Computed values

Q: What does GGA-PBEsol give for La₂Mn₂Al₂C [No. 12] (FM spin arrangement)?
A: The calculated band gap is 0.0 eV.

Task: estimate the HSE result for Pb₃SnSe₄ [No. 12] (external pressure of 1 GPa).
Answer: calculated band gap 0.4 eV

Task: estimate the r2SCAN+D3(BJ) result for C₁₀H₈N₂S [No. 2] (external pressure of 3 GPa).
Answer: calculated band gap 3.0 eV

Task: estimate the optB88-vdW result for RuP4 [C2221].
Answer: calculated band gap 0.8 eV
When RuP4 (r, CdP4 type, P21/c) is measured, the band gap is 0.38 eV (powder, 300 to 500 K, thermal gap, twice the resistivity activation energy, resistivity vs temperature).

Task: estimate the HISS result for C₂H₇ClN₄O₄Se [No. 2].
Answer: calculated band gap 4.5 eV

Task: estimate the HSE result for BaLa₂MnS₅ [No. 140] (AFM stacking of FM (101) layers).
Answer: calculated band gap 2.3 eV

Q: What does r2SCAN+SOC give for Li₂BaCrO₄ [No. 121]?
A: The calculated band gap is 1.6 eV.

Task: estimate the HSE result for BaCuPS₄ [No. 82] (+1.5% (001) biaxial strain).
Answer: calculated band gap 3.4 eV